First-principles data

* non-crystalline Ga-Zn oxide of metal composition Ga:Zn = 1:2, Zn atom (bonded to 4 O; 3.77 Å from the defect) (the lower in coupling of 2 such) at an O vacancy with one H 3.8 Å away (charge -1; as H on metal; the missing O was bonded to 2 Ga and 1 Zn; the metals nearest to the vacant site are Zn at 1.7 Å, Ga at 1.8 Å, Zn at 2.1 Å, Zn at 2.4 Å and Zn at 2.8 Å): DFT-r2SCAN (remark: such values missed their lab check; a learned potential made the glass; metals trap two of the electrons, and in HSE06 such forms are almost never as stable as charge +1) QCC C_Q for Zn-67 14.9 MHz, asymmetry parameter of the nuclear quadrupole interaction 0.34
* non-crystalline In-Zn oxide of metal composition In:Zn = 1:2, Zn atom (with a share of the trapped electrons; neighbours O at 1.95, 2.01 and 2.05 Å; nearest metal In at 2.56 Å; 4.64 Å from the defect) at interstitial H (charge -1; as a hydroxyl; nearest metals Zn at 2.5 Å, Zn at 2.7 Å, In at 2.8 Å, Zn at 2.8 Å and In at 3.1 Å): DFT-r2SCAN (remark: such values missed their lab check; a learned potential made the glass; it may ionize in a larger cell; metals trap two of the electrons, and in HSE06 such forms are almost never as stable as charge +1; includes a lasting rearrangement of the glass) QCC C_Q for Zn-67 -20.8 MHz, asymmetry parameter of the nuclear quadrupole interaction 0.56
* amorphous In-Zn oxide (In:Zn = 1:5), Zn atom (bonded to 4 O at 1.91 to 2.02 Å), defect-free, quenched sample 5: HSE06 on r2SCAN geometries (remark: such values missed their lab check; a learned potential made the glass) QCC C_Q for Zn-67 -16.2 MHz
* amorphous InGaZnO_x (In/Ga/Zn molar ratio 1/3/2), Zn atom (bonded to 4 O at 1.91 to 2.17 Å), sample 8, generated by quenching, no defect introduced: DFT-r2SCAN (remark: such values missed their lab check; a learned potential made the glass) QCC C_Q for Zn-67 -25.0 MHz, asymmetry parameter of the nuclear quadrupole interaction 0.53